Simulation summary

formula & case & theory & remark & result \\
\hline
bare (-111) surface of monoclinic HfO$_{2}$ & C atom (bonded to 2 O, and to O and Hf of the surface) of intact adsorbed CO2, adsorbate coverage of 0.76 per nm² & r2SCAN ΔSCF on r2SCAN+rVV10 geometries & its lab check passed, but had no case like this; less sure, as electrons probably drifted into a level that the hole pulls down & C 1s core ionization energy (relative to the vacuum level of the surface with no adsorbate, calibrated using one experimental peak) 294.81 eV \\
α-cristobalite SiO$_{2}$(101) with 4.9 Q³ silanols/nm² & C atom (in C6H20HfN3O3Zr; bonded to 3 H and N; one of 6 alike) of the adsorbed product of the step Hf-O-H* + Zr(NMe2)4 → Hf-O-Zr(NMe2)3* + HNMe2 (earlier: HfCl4 binds at O-H and loses Cl as HCl, then H2O replaces the grafted group's Cl with OH, releasing HCl (three times)), adsorbate coverage of 0.61 per nm² & PBEsol ΔSCF on r2SCAN+rVV10 geometries & its lab check passed, but had no case like this; the product may have lower forms & C 1s core ionization energy (relative to the vacuum level of the surface with no adsorbate, calibrated using one experimental peak) 290.71 eV \\
pristine surface of amorphous InGaZnO$_{4}$ & C atom (in C6H15O3Si; bonded to 2 H, O and C; one of 3 alike) of reacted Si(OEt)4 (split into C6H15O3Si (on O and Zn) and C2H5O (on Zn)), adsorbate coverage of 0.86 per nm² & HSE06 ΔSCF on r2SCAN+rVV10 geometries & its lab check passed, but had no case like this; one small patch, and a learned potential made the glass; other products may be lower & C 1s core ionization energy (relative to the vacuum level of the surface with no adsorbate, calibrated using one experimental peak) 292.62 eV \\
amorphous Al$_{2}$O$_{3}$ bearing 7.2 OH groups per square nanometer & C atom (bonded to 3 H and N; one of 4 alike) of intact adsorbed SiMe2(NMe2)2, adsorbate coverage of 0.90 per nm² & HSE06 ΔSCF on r2SCAN+rVV10 geometries & its lab check passed, but had no case like this; one small patch, and a learned potential made the glass; the surface is metastable, as it has a lower form & C 1s core ionization energy (relative to the vacuum level of the surface with no adsorbate, calibrated using one experimental peak) 291.29 eV \\
(2×2)-O_fcc/Ir(111) at θ_O = 0.25 & C atom (bonded to H and 2 C, and to Ir of the surface; one of 4 alike) of intact adsorbed aniline, adsorbate coverage of 0.98 per nm² & PBEsol ΔSCF on r2SCAN+rVV10 geometries & its lab check passed, but had no case like this; a bond of the surface opens & carbon 1s electron binding energy below the Fermi level after calibration against a single experimental peak 284.47 eV \\
bare Si(100), with buckled dimers (p(2×2)) & C atom (in CO; bonded to O, and to Si of the surface) of reacted W(CO)6 (split into C5O5W (on Si) and CO (on Si)), coverage 0.85 per nm² & HSE06 ΔSCF on r2SCAN+rVV10 geometries & its lab check passed, but had no case like this; other products may be lower; less sure, as electrons probably drifted into a level that the hole pulls down & C 1s core ionization energy (relative to the vacuum level of the surface with no adsorbate, calibrated using one experimental peak) 292.32 eV \\
bare (110) face of RuAl & C atom (in C6H15O3Si; bonded to 2 H, O and C; one of 3 alike) of reacted Si(OEt)4 (split into C6H15O3Si (on Al and Ru) and C2H5O (on Al and Ru)), adsorbate coverage of 1.00 per nm² & RPBE ΔSCF on r2SCAN+rVV10 geometries & its lab check passed, but had no case like this; other products may be lower & carbon 1s electron binding energy below the Fermi level after calibration against a single experimental peak 286.59 eV \\
pristine molybdenum (110) substrate & C atom (bonded to 2 H, O and C) of intact adsorbed EtOH, adsorbate coverage of 0.89 per nm² & RPBE ΔSCF on r2SCAN+rVV10 geometries & - & carbon 1s electron binding energy below the Fermi level after calibration against a single experimental peak 286.65 eV \\
amorphous Si$_{3}$N$_{4}$ bearing 4.3 NH$_{2}$ groups and 4.3 NH groups per square nanometer & C atom (in C6O6W; bonded to O and W; 1.7 Å above the adsorbate-free surface's top heavy atom; one of 4 alike) of reacted W(CO)6 (inserted into a surface Si-N bond), adsorbate coverage of 0.86 per nm² & r2SCAN ΔSCF on r2SCAN+rVV10 geometries & its lab check passed, but had no case like this; one small patch, and a learned potential made the glass; the surface is metastable, as it has a lower form; other products may be lower & C 1s core ionization energy (relative to the vacuum level of the surface with no adsorbate, calibrated using one experimental peak) 290.38 eV \\
Ge(100)-(2×1) with every dimer capped by one OH and one H, the OH groups aligned on one side of the row & C atom (in C3H9Si; bonded to 3 H and Si; one of 3 alike) of reacted SiMe3Cl (split into C3H9Si (on O) and Cl (with no bond to the surface)), adsorbate coverage of 0.78 per nm² & PBEsol ΔSCF on r2SCAN+rVV10 geometries & its lab check passed, but had no case like this; other products may be lower & C 1s core ionization energy (relative to the vacuum level of the surface with no adsorbate, calibrated using one experimental peak) 289.14 eV \\
O-terminated TiN(111) (1 ML of O on the sites of the next N layer, with H on one third of the O atoms) & C atom (in CH3O3S, which has no bond to the surface; bonded to 3 H and S) of reacted MeSO3H (split into CH3O3S (with no bond to the surface) and H (on O)), adsorbate coverage of 1.08 per nm² & r2SCAN ΔSCF on r2SCAN+rVV10 geometries & its lab check passed, but had no case like this; an idealized termination; other products may be lower; the hole is probably overscreened in this small cell; a charge-transfer final state, so the main line may lie higher & carbon 1s electron binding energy below the Fermi level after calibration against a single experimental peak 286.59 eV \\
Ru(0001) with a quarter monolayer of atomic oxygen adsorbed at hcp hollows in a (2×2) arrangement & C atom (in C7H9; bonded to H and 2 C, and to Ru of the surface; C-C 1.43 to 1.45 Å, C-surface Ru 2.23 Å; one of 3 alike) of the adsorbed product of the step Ru(EtCp)2 → Ru(EtCp)* + EtCp*, adsorbate coverage of 0.99 per nm² & PBEsol ΔSCF on r2SCAN+rVV10 geometries & its lab check passed, but had no case like this; the product may have lower forms & carbon 1s electron binding energy below the Fermi level after calibration against a single experimental peak 284.20 eV \\